Calculated properties

one-shot HSE06 on r²SCAN+rVV10 orbitals and geometries predicts that a free-standing (100) film of 4 cation layers cut from polar orthorhombic (Pca21) HfO2 (polar axis c, with 2 H2O taken up on each face per 25 Å² cell) (remark: not checked against measurements; sensitive to the arrangement of H) has a Δ(E_vac − E_VBM) relative to the bare film (bulk VBM, mean of the two faces) of -2.08 eV.